gas-phase reaction between Nb(CH3)3Cl2 and atomic H yielding Nb(CH2)(CH3)2Cl2 and H2 by abstraction
functional: ωB97X-D3(BJ)
remark: a species has a lower, rearranged form
partial atomic charge (Hirshfeld) on Nb in product 1: 0.76 e